At the DD-PBE0 on HSE06 geometries level, O_N-Fe_Ga in wurtzite GaN (P63mc, no. 186) (charge 0, spin 2, about Cs symmetry, nucleus: Ga with 4 N at 1.92 to 1.96 Å, 3.12 Å from the atom with the most spin, mean of 2 alike) (remark: the isotropic part lacks core polarization) shows a gallium-69 contact hyperfine constant of 11.1 MHz and an anisotropic part (A∥ − a_iso)/2 of the ⁶⁹Ga hyperfine interaction of 0.87 MHz.

At the r2SCAN on HSE06 geometries level, O_i-Hf_Ga in β-Ga2O3 (C2/m, no. 12) (charge 0, spin 1/2, on the Ga site with 6 O at a mean 2.00 Å, about C1 symmetry, nucleus: Ga with 5 O at 1.86 to 2.00 Å, 2.0 Å from the atom with the most spin) (remark: this charge is never the stable one; the isotropic part lacks core polarization; in a test radical the isotropic part was over 25% off the all-electron value) shows a gallium-69 contact hyperfine constant of -85.0 MHz and an anisotropic part (A∥ − a_iso)/2 of the ⁶⁹Ga hyperfine interaction of -1.99 MHz.